formula & symmetry & theory & mean linear thermal expansion at 300 K by a learned potential [10⁻⁶/K] & mean linear thermal expansion from 300 to 1000 K by a learned potential [10⁻⁶/K] & mean Grüneisen parameter at 300 K by a learned potential & thermal pressure coefficient at 300 K by a learned potential [MPa/K] & thermal expansion along a at 300 K by a learned potential [10⁻⁶/K] & thermal expansion along b at 300 K by a learned potential [10⁻⁶/K] \\
\hline
Eu3InO & Pm-3m & a learned potential, quasi-harmonic to first order, on a structure that the potential relaxed and DFT didn't & 16.8 & 17.4 & 1.45 & 2.20 & 16.8 & 16.8 \\